Task: estimate the LDA on rescaled PBEsol geometries result for the step edge parallel to [001] between (110) terraces of ruthenium aluminide (RuAl) in #221 (unreconstructed, one layer high) (remark: not checked against measurements; fitted to a few narrow terraces).
Answer: step-step interaction coefficient A (energy per unit length A/w², terrace width w) 826 meV Å

Task: estimate the RPBE on rescaled PBEsol geometries result for the step along [001] on the (110) surface of W in Im-3m (unreconstructed, one layer high) (remark: not checked against measurements; not resolved from the numerical error).
Answer: step-step interaction coefficient A (energy per unit length A/w², terrace width w) -298 meV Å

Task: estimate the LDA on rescaled PBEsol geometries result for the open step along [11-2] on the (111) surface of Al in Fm-3m (unreconstructed, one layer high) (remark: not checked against measurements; not resolved from the numerical error).
Answer: step-step interaction coefficient A (energy per unit length A/w², terrace width w) 37 meV Å

Q: What does GGA-PBEsol give for the [11-2]-oriented open step edge on the (111) face of iridium (Ir) in #225 (unreconstructed, one layer high) (remark: not checked against measurements; not resolved from the numerical error)?
A: The step-step interaction coefficient A (energy per unit length A/w², terrace width w) is 536 meV Å.